SnCl2 [C2/m], nanosheet, 1 layer by HSE12 -> E_vac − E_CBM 3.65 eV
Ir3VTi4 (100) [I4/mmm], 10.8 Å film by r2SCAN meta-GGA -> net magnetization 0.25 Bohr magnetons per atom